densified SiO2 glass, one Cl2 molecule, at one cell's bottleneck, in a ring of 9 Si and 9 O atoms, centred 1.96 Å from the nearest atom of the undisturbed glass, closest contact Cl to O 2.59 Å / PBE0-D3(BJ) on r2SCAN+rVV10 geometries (remark: not checked against measurements; the glass is a bond-switching model; for the intact gas, which may also react with the glass) / energy barrier for permeation from the gas phase to the highest saddle point on the most favourable path through the glass 2.55 eV / bottleneck energy of the easiest diffusion path through the glass, relative to the most stable site 2.58 eV
porous organosilicate glass (SiCOH) with a CH3:Si ratio of 2:3 (Si27C18O45H54 model), one triplet O2 molecule, at one cell's bottleneck, centred 2.62 Å from the nearest atom of the undisturbed glass, closest contact O to H 2.75 Å / r2SCAN on r2SCAN+rVV10 geometries (remark: not checked against measurements; the glass is a bond-switching model; the search can miss sites where the gas takes an electron or reacts; a lower path may be missing; the top is approximate, as no saddle converged) / energy barrier for permeation from the gas phase to the highest saddle point on the most favourable path through the glass -0.04 eV / bottleneck energy of the easiest diffusion path through the glass, relative to the most stable site 0.03 eV
amorphous Si40C44H60 (SiC:H, [H] = 42 at.%), one He atom, at one cell's bottleneck, in a ring of 9 Si and 9 C atoms, centred 1.66 Å from the nearest atom of the undisturbed glass, closest contact He to H 1.94 Å / r2SCAN+rVV10 (remark: not checked against measurements; the glass is a bond-switching model) / energy barrier for permeation from the gas phase to the highest saddle point on the most favourable path through the glass 0.58 eV / bottleneck energy of the easiest diffusion path through the glass, relative to the most stable site 0.62 eV / ΔE_ZPE for the barrier to permeation 0.05 eV
SiOCN glass (H atomic fraction 11%, model stoichiometry Si40O40N18C10H14), one CH4 molecule, at one cell's bottleneck, in a ring of 9 Si, 2 C, 4 N and 3 O atoms, centred 1.66 Å from the nearest atom of the undisturbed glass, closest contact H to H 1.79 Å / r2SCAN+rVV10 (remark: not checked against measurements; the glass is a bond-switching model) / energy barrier for permeation from the gas phase to the highest saddle point on the most favourable path through the glass 1.50 eV / bottleneck energy of the easiest diffusion path through the glass, relative to the most stable site 1.87 eV / ΔE_ZPE for the barrier to permeation 0.13 eV